Formula, Symmetry, Case, Method, Result
YRhPdZn, "F-43m, cubic", "(110) face, 11.4 Å film", r2SCAN meta-GGA, mean nearest-neighbour (NN) spacing 2.724 angstrom; height difference between the highest and lowest nuclei in the film 9.609 angstrom; separation of the closest pair of atoms 2.648 angstrom
Ti2Nb2C3N, "R-3m, rhombohedral", "(11-20) face, 4.6 Å film", r2SCAN meta-GGA, mean nearest-neighbour (NN) spacing 2.118 angstrom; height difference between the highest and lowest nuclei in the film 3.200 angstrom; separation of the closest pair of atoms 2.039 angstrom
Ta5Mn4Fe, "P4/mmm, tetragonal", "(110) face, 8.6 Å film", r2SCAN meta-GGA, mean nearest-neighbour (NN) spacing 2.614 angstrom; height difference between the highest and lowest nuclei in the film 6.561 angstrom; separation of the closest pair of atoms 2.552 angstrom
HfZr4Ag, P4/mmm, "(110) surface, 8.8 Å film", r2SCAN meta-GGA, mean nearest-neighbour (NN) spacing 2.981 angstrom; height difference between the highest and lowest nuclei in the film 6.608 angstrom; separation of the closest pair of atoms 2.938 angstrom
BaCo2Si2, "I4/mmm, tetragonal", "(100) face, 7.8 Å film", r2SCAN meta-GGA, mean nearest-neighbour (NN) spacing 2.443 angstrom; height difference between the highest and lowest nuclei in the film 5.108 angstrom; separation of the closest pair of atoms 2.193 angstrom
LaBiO3, "R-3, rhombohedral", "(0001) face, 9.9 Å film", r2SCAN meta-GGA, mean nearest-neighbour (NN) spacing 2.190 angstrom; height difference between the highest and lowest nuclei in the film 8.816 angstrom; separation of the closest pair of atoms 2.156 angstrom
CsCrSe2, "R-3m, rhombohedral", "(11-20) face, 5.8 Å film", r2SCAN meta-GGA, mean nearest-neighbour (NN) spacing 2.765 angstrom; height difference between the highest and lowest nuclei in the film 5.337 angstrom; separation of the closest pair of atoms 2.430 angstrom
Y2Pt6Al, "C2/m, monoclinic", "(001) face, 18.0 Å film", r2SCAN meta-GGA, mean nearest-neighbour (NN) spacing 2.574 angstrom; height difference between the highest and lowest nuclei in the film 15.72 angstrom; separation of the closest pair of atoms 2.447 angstrom
KNaC2, "Pnma, orthorhombic", "(010) face, 10.9 Å film", HSE06 hybrid DFT, mean nearest-neighbour (NN) spacing 1.977 angstrom; height difference between the highest and lowest nuclei in the film 8.828 angstrom; separation of the closest pair of atoms 1.254 angstrom
SnAu, -, "slab model of the (110) surface, about 15 Å thick, with In for the outermost Sn", DFT (PBEsol), mean nearest-neighbour (NN) spacing 2.969 angstrom; vertical distance between the top and bottom atoms 12.44 angstrom; distance from a substituted site to the nearest host atom in the film 3.023 angstrom
Cu2ZnSiS3Te, "Cm, monoclinic", "(010) face, 3.8 Å film", HSE06 hybrid DFT, mean nearest-neighbour (NN) spacing 2.252 angstrom; height difference between the highest and lowest nuclei in the film 3.443 angstrom; separation of the closest pair of atoms 2.153 angstrom
Sc4ZrN5, "Immm, orthorhombic", "(010) face, 4.5 Å film", r2SCAN meta-GGA, mean nearest-neighbour (NN) spacing 2.134 angstrom; height difference between the highest and lowest nuclei in the film 2.169 angstrom; separation of the closest pair of atoms 2.065 angstrom
Cu2Sb3, R-3c, "(11-20) surface, 14.0 Å film", DFT (PBEsol), mean nearest-neighbour (NN) spacing 2.536 angstrom; height difference between the highest and lowest nuclei in the film 12.45 angstrom; separation of the closest pair of atoms 2.410 angstrom
RbKCdO2, I4mm, "(110) surface, 11.3 Å film", HSE06 hybrid DFT, mean nearest-neighbour (NN) spacing 2.277 angstrom; height difference between the highest and lowest nuclei in the film 8.809 angstrom; separation of the closest pair of atoms 1.970 angstrom
HfRhCuAl, "F-43m, cubic", "(110) face, 8.8 Å film", r2SCAN meta-GGA, mean nearest-neighbour (NN) spacing 2.610 angstrom; height difference between the highest and lowest nuclei in the film 6.788 angstrom; separation of the closest pair of atoms 2.571 angstrom
Ti2Cr, "I4/mmm, tetragonal", "(101) face, 11.6 Å film", r2SCAN meta-GGA, mean nearest-neighbour (NN) spacing 2.472 angstrom; height difference between the highest and lowest nuclei in the film 10.54 angstrom; separation of the closest pair of atoms 2.400 angstrom
CuSnSb, "F-43m, cubic", "(110) face, 11.4 Å film", r2SCAN meta-GGA, mean nearest-neighbour (NN) spacing 2.698 angstrom; height difference between the highest and lowest nuclei in the film 9.364 angstrom; separation of the closest pair of atoms 2.593 angstrom
CdAlSbS, R3m, "(11-20) surface, 6.4 Å film", HSE06 hybrid DFT, mean nearest-neighbour (NN) spacing 2.420 angstrom; height difference between the highest and lowest nuclei in the film 4.924 angstrom; separation of the closest pair of atoms 2.210 angstrom
UPTe, I4/mmm, "(100) surface, 6.0 Å film", DFT (PBEsol), mean nearest-neighbour (NN) spacing 2.786 angstrom; height difference between the highest and lowest nuclei in the film 5.503 angstrom; separation of the closest pair of atoms 2.573 angstrom
MgMnPd6, "I4mm, tetragonal", "(100) face, 7.8 Å film", DFT (PBEsol), mean nearest-neighbour (NN) spacing 2.677 angstrom; height difference between the highest and lowest nuclei in the film 6.010 angstrom; separation of the closest pair of atoms 2.634 angstrom
Ga2Al2NP3, R3m, "(11-20) surface, 3.7 Å film", r2SCAN meta-GGA, mean nearest-neighbour (NN) spacing 2.103 angstrom; height difference between the highest and lowest nuclei in the film 2.574 angstrom; separation of the closest pair of atoms 1.814 angstrom
Mg3Zr4, P63/m, "(0001) surface, 7.5 Å film", r2SCAN meta-GGA, mean nearest-neighbour (NN) spacing 3.058 angstrom; height difference between the highest and lowest nuclei in the film 5.218 angstrom; separation of the closest pair of atoms 2.965 angstrom
VRuNiGa, I-4m2, "(100) surface, 5.7 Å film", r2SCAN meta-GGA, mean nearest-neighbour (NN) spacing 2.425 angstrom; height difference between the highest and lowest nuclei in the film 4.253 angstrom; separation of the closest pair of atoms 2.343 angstrom
SrAgTeF, "P4/nmm, tetragonal", "(100) face, 6.4 Å film", HSE06 hybrid DFT, mean nearest-neighbour (NN) spacing 2.582 angstrom; height difference between the highest and lowest nuclei in the film 4.896 angstrom; separation of the closest pair of atoms 2.331 angstrom
Ba2ZnSn, "Fm-3m, cubic", "(110) face, 11.6 Å film", DFT (PBEsol), mean nearest-neighbour (NN) spacing 3.423 angstrom; height difference between the highest and lowest nuclei in the film 9.001 angstrom; separation of the closest pair of atoms 3.381 angstrom
Ti2PtNiAl2, "P-6m2, hexagonal", "(11-20) face, 6.5 Å film", r2SCAN meta-GGA, mean nearest-neighbour (NN) spacing 2.514 angstrom; height difference between the highest and lowest nuclei in the film 4.774 angstrom; separation of the closest pair of atoms 2.352 angstrom
RaSr2S3, "P-3m1, trigonal", "(10-10) face, 11.3 Å film", HSE06 hybrid DFT, mean nearest-neighbour (NN) spacing 2.875 angstrom; height difference between the highest and lowest nuclei in the film 9.850 angstrom; separation of the closest pair of atoms 2.733 angstrom
Au3In2Bi2, "C2/m, monoclinic", "(001) face, 11.5 Å film", r2SCAN meta-GGA, mean nearest-neighbour (NN) spacing 2.820 angstrom; height difference between the highest and lowest nuclei in the film 9.951 angstrom; separation of the closest pair of atoms 2.781 angstrom
UNiSb2, "P4/nmm, tetragonal", "(100) face, 8.6 Å film", DFT (PBEsol), mean nearest-neighbour (NN) spacing 2.695 angstrom; height difference between the highest and lowest nuclei in the film 7.006 angstrom; separation of the closest pair of atoms 2.507 angstrom
CsKNa2Te2, "P-3m1, trigonal", "(10-10) face, 9.3 Å film", HSE06 hybrid DFT, mean nearest-neighbour (NN) spacing 3.161 angstrom; height difference between the highest and lowest nuclei in the film 7.840 angstrom; separation of the closest pair of atoms 2.888 angstrom
Sc3Zn4Al2, "C2/m, monoclinic", "(010) face, 4.3 Å film", r2SCAN meta-GGA, mean nearest-neighbour (NN) spacing 2.642 angstrom; height difference between the highest and lowest nuclei in the film 2.504 angstrom
Cu3Sn, "Pm-3m, cubic", "(111) face, 6.6 Å film", r2SCAN meta-GGA, mean nearest-neighbour (NN) spacing 2.618 angstrom; height difference between the highest and lowest nuclei in the film 4.958 angstrom; separation of the closest pair of atoms 2.580 angstrom